First-principles data

formula & space group & system & theory & volume [Å³ per atom] \\
\hline
HfSnO4 & Cmmm & at 7.5 GPa & WC & 12.0 \\
CoNi3Sn4 & R3 & - & PET-OMat-S (machine-learned potential) & 16.3 \\